First-principles data

Crystal  Symmetry  Case  Theory  Remark  Result
H/Si(001)-(2×1)  -  reaction H* + H* → H2(g) (recombinative desorption) at facing atoms of two dimer rows (Ge-H and Ge-H), 2.36 nm² cell  rev-vdW-DF2//r2SCAN+rVV10  not checked against measurements  reaction energy (to the separated products) 1.64 eV
Si–Si backbond rupture by HF2⁻ in an aqueous medium at a Si(111) site modeled as a Si(OH)-Si corner of a Si10 cage with H termination  -  3 further explicit waters, etchant at 1 mol/L, associative path  LC-ωPBE-D3(BJ)/SMD//B3LYP-D4  this method missed its lab check; the change with temperature is unreliable  log10 of the Eyring rate per bond in s⁻¹ (80 °C, 1 mol/L of etchant) -2.4
HCOOH* dissociation to COOH* and H* on the PhEt-covered Ru(0001) surface (1.3 PhEt/nm²)  -  1.59 nm² cell, PhEt: ethylbenzene  harmonic transition-state theory on rev-vdW-DF2  this method missed its lab check on clean surfaces' barriers  log10 of the forward rate constant in s⁻¹ (200 °C) 10.8; log10 of the forward rate constant in s⁻¹ (300 °C) 11.1; log10 of the forward rate constant in s⁻¹ (400 °C) 11.3; log10 of the backward rate constant in s⁻¹ (300 °C, per site at unit coverages) 1.4
reaction Al(C2H5)(MeCp)* → Al(MeCp)* + C2H5* on Al/Sc-terminated Al3Sc(111)  -  -  rev-vdW-DF2  -  Al-C distance in the transition state (breaking bond) 2.58 Å; magnitude of the transition state's imaginary frequency (rigid slab) 141 cm-1; net Bader charge on the adsorbate in the transition state -0.80 e; zero-point correction to the forward barrier 0.00 eV
gaseous MoS3  -  name: molybdenum trisulfide  CCSD(T)//ωB97X-D3(BJ)  not checked against measurements  adiabatic ionization energy (the cation is rearranged) 8.79 eV; vertical electron affinity 3.04 eV; adiabatic electron affinity 3.47 eV; anion vertical detachment energy 3.99 eV
Ga1 In1 O4 Zn1  P2/m, #10  In vacancy defect (Vac(In)), Ga and Zn ordered in rows, charge -1, spin 1, on the In site with 6 O at a mean 2.19 Å, about C2h symmetry, nucleus: Ga with 5 O at 1.86 to 2.21 Å, 3.97 Å from the atom with the most spin, mean of 4 alike  r2SCAN on HSE06 geometries  this charge is never the stable one; the isotropic part lacks core polarization; in a test radical the isotropic part was over 25% off the all-electron value  isotropic ⁶⁹Ga hyperfine coupling a -4.34 MHz; axial ⁶⁹Ga hyperfine coupling b (A∥ = a + 2b) 0.18 MHz
(Sc, Nb) co-doped monoclinic HfO2 (P21/c) with 6.25% Sc and 6.25% Nb on the cation sites  -  stress-free, one quasi-random Hf28Sc2Nb2O64 cell  HSE06  not checked against measurements  shortest edge of the pseudocubic cell 5.113 Å; middle edge of the pseudocubic cell 5.162 Å; longest edge of the pseudocubic cell 5.292 Å
amorphous In-Ga-Zn oxide (In:Ga:Zn = 1:3:6)  -  Zn atom (neighbours O at 1.93, 1.97 and 2.06 Å; nearest metal Ga at 2.97 Å; 1.91 Å from the defect) at an O vacancy (charge +1; the missing O was bonded to 1 Ga and 3 Zn; nearest metals Ga at 1.8 Å, Zn at 1.9 Å, Zn at 2.3 Å, Zn at 2.7 Å and Zn at 3.0 Å)  r²SCAN  not checked against measurements; a learned potential made the glass; the isotropic part lacks core polarization; this form is never the stable one in HSE06  isotropic ⁶⁷Zn hyperfine coupling 125 MHz; principal ⁶⁷Zn hyperfine value (smallest in size) 116 MHz; principal ⁶⁷Zn hyperfine value (middle in size) 119 MHz; principal ⁶⁷Zn hyperfine value (largest in size) 141 MHz
BFCl⁻ formation by electron attachment to gas-phase BHFCl with loss of a neutral hydrogen atom  -  -  B2GP-PLYP-D3(BJ)//ωB97X-D3(BJ)  not checked against measurements  thermochemical threshold energy at 0 K 3.20 eV
Gd-doped polar orthorhombic HfO2 (Pca2₁) with Gd on 12.5% of cation sites and charge-compensating vacancies on 3.12% of O sites  -  stress-free, one quasi-random Hf28Gd4O62 cell, single domain, axis 1 the long one and 3 along the polarization as counted from fluorite  PBEsol  not checked against measurements  piezoelectric constant e33 -0.71 C/m²; piezoelectric constant e31 -0.08 C/m²; piezoelectric constant e32 -1.02 C/m²; piezoelectric constant e15 0.25 C/m²; piezoelectric constant e24 0.69 C/m²
amorphous oxide with a metal composition of In:Ga:Zn = 5:1:6  -  Ga atom (bonded to 4 O; 3.63 Å from the defect) at interstitial H (charge -1; as H on metal; nearest metals Zn at 1.6 Å, Zn at 1.7 Å, In at 2.7 Å, In at 3.4 Å and Ga at 3.6 Å)  r²SCAN  such values missed their lab check; a learned potential made the glass; usually not the lowest form at this charge; includes a lasting rearrangement of the glass; the sign means little, as η is near 1  quadrupole coupling C_Q of ⁷¹Ga -17.1 MHz; field-gradient asymmetry η 0.96
wurtzite Al0.67Sc0.33N with Y on 16.7% of the cation sites  -  (0001) film at +2% biaxial strain, one quasi-random Al24Sc16Y8N48 cell  r²SCAN  not checked against measurements  lattice constant a 3.472 Å; lattice constant c 4.883 Å
wurtzite ZnO  P63mc, #186  Cu at the Zn position paired with N at the O position (Cu(Zn)–N(O)), charge +2, spin 1, about Cs symmetry, nucleus: O with 1 N at 1.36 Å and 2 Zn at 2.11 Å, 1.36 Å from the atom with the most spin  HSE06  -  isotropic ¹⁷O hyperfine coupling a -12.9 MHz; axial ¹⁷O hyperfine coupling b (A∥ = a + 2b) -13.8 MHz; quadrupole coupling eQVzz/h of ¹⁷O -10.9 MHz; field-gradient asymmetry η 0.54; net spin on the atom (in its Voronoi cell) 0.221 electrons; net s spin on the atom (in its PAW sphere) 0.004 electrons
the aqueous reaction SiHF3 + H2O2 → H2O + SiF3(OH)  -  undissociated molecules at 1 mol/L in pure water, no explicit solvent  ωB97M-V/SMD//B3LYP-D4  checked against only a few measurements  Gibbs energy of reaction at 25 °C -442.5 kJ/mol; electronic energy of reaction -458.6 kJ/mol
graphite(0001) slab  -  one impact of a neutral 14 eV Ar atom, incident at 45° from the normal, on a line that passes 2.00 Å from C at the top and 1.01 Å from C at the top, slab at 0 K, at the moment of the greatest force on the projectile  RPBE on r2SCAN geometries  not checked against measurements; one trajectory, not a mean  potential energy (relative to the slab at rest and the projectile far away) 5.68 eV
polar orthorhombic (Pca21) ZrO2 with Ge on 6.25% of the cation sites  -  (111) film at -2% biaxial strain, one quasi-random Zr30Ge2O64 cell, uniform polarization reversal with the polar and spacer layers swapping roles  PBEsol  the same calculation in r2SCAN+rVV10 missed its lab check; probably an upper bound; real films switch at far lower fields  intrinsic coercive field from the path's steepest slope (forward) 6.8 MV/cm; intrinsic coercive field from the path's steepest slope (backward) 7.0 MV/cm
amorphous Ga-Zn-O with Ga:Zn = 1:5  -  H atom (of a hydroxyl; nearest O at 0.967 and 2.48 Å; its O has Zn at 1.94 Å (which has 4 O), Zn at 2.08 Å (4 O), Zn at 2.12 Å (4 O)) at interstitial H (charge +1; as a hydroxyl; nearest metals Zn at 2.4 Å, Zn at 2.6 Å, Zn at 2.6 Å, Zn at 2.6 Å and Zn at 2.7 Å)  LAK on r2SCAN geometries  such values missed their lab check, which had only other elements; a learned potential made the glass  quadrupole coupling C_Q of ²H 0.299 MHz; field-gradient asymmetry η 0.04
SiO2/Si(001) (model 2)  -  Si dangling bond (backed by three Si, a model of the Pb1 centre) near the interface, 1.1 Å into the Si from interface 2, total charge 0, reaction: Si• + H2 → Si-H + H  RPBE  one path at one site in one model; the released atom ends up bonded, not free; the same calculation in HSE06 missed its lab check  energy of the initial state relative to the neutral dangling bond alone and H2 in the gas 0.45 eV; energy of the transition state relative to the neutral dangling bond alone and H2 in the gas 1.34 eV; energy of the final state relative to the neutral dangling bond alone and H2 in the gas 0.82 eV; reaction energy from separated reactants to separated products 1.46 eV
hydroxylated α-Al2O3(0001), with 15.3 bridging OH per nm²  -  Al atom (bonded to 3 C, and to O of the surface) of intact adsorbed AlMe3, coverage 0.73 per nm²  PBEsol ΔSCF on r2SCAN+rVV10 geometries  its lab check passed, but had no case like this  core-level Al 2p3/2 binding-energy shift (relative to the substrate's own line) -0.48 eV
transition state in the aqueous cleavage of the Ge-H bond of GeH(GeH3)2-H (a cluster model of germanium) by HF  -  no further explicit waters, etchant at 1 mol/L, direct path with no adduct; at this point: Ge-F forms, Ge-H breaks and H transfer  B3LYP-D4/C-PCM  -  Ge-H distance (bond to the leaving group) 1.919 Å; magnitude of the imaginary frequency 504 cm-1; Ge-F distance (forming bond) 2.412 Å; angle between the forming bond and the bond to the leaving group 65 degrees
amorphous Ga2O3  -  Ga atom (bonded to 6 O; to 5 O without the defect; 3.98 Å from the defect) at an O vacancy (charge +2; the missing O was bonded to 3 Ga; nearest metals Ga at 2.1 Å, Ga at 2.4 Å, Ga at 3.0 Å, Ga at 3.2 Å and Ga at 3.5 Å)  LAK on r2SCAN geometries  such values missed their lab check; a learned potential made the glass; the structure isn't a minimum in HSE06; includes a lasting rearrangement of the glass  quadrupole coupling C_Q of ⁷¹Ga 18.1 MHz
gas-phase Co(SiCl3)(CO)3 fragmentation yielding Co(SiCl3)(CO)2 and CO  -  -  r2SCAN-D4//ωB97X-D3(BJ)  not checked against measurements; the double hybrid and the other functionals disagree; a ground state's spin is unsure  bond dissociation energy at 0 K 2.09 eV
gas-phase dissociative ionization e⁻ + Ru(CO)2(CNMe) → Ru(CO)(CNMe) + CO⁺ + 2 e⁻  -  CNMe: methyl isocyanide  PBE0-D3(BJ)//ωB97X-D3(BJ)  not checked against measurements; a ground state's spin is unsure  thermochemical threshold energy at 0 K 15.94 eV
a free-standing (100) film of 8 cation layers cut from tetragonal (P42/nmc) HfO2  -  indexed on a 3.6 × 3.6 × 5.2 Å cell, with 5 H2O taken up on each face per 37 Å² cell  r2SCAN+rVV10  the same calculation in HSE06 missed its lab check; it may have no barrier to the lower form; some molecules are loosely bound and turn easily; sensitive to the arrangement of H; only metastable; the k-mesh can miss a band edge  ionisation energy (from the bulk band edge, mean of both faces) 6.19 eV